DFT results

1. SrNiPtAl5 in Imm2: DFT-r2SCAN density of states at the Fermi level with spin-orbit coupling 0.30 per eV per atom
2. LiBa4CuO4(CO3)2 in I-42m: DFT-r2SCAN n-type DOS effective mass 4.0 mₑ, effective DOS Nc (T = 300 K) 2e+20 cm⁻³, energy of the next conduction band above the lowest one 3.36 eV, mh 2.2 mₑ, m*_DOS,h 4.0 mₑ, effective valence band density of states (300 K) 2e+20 cm⁻³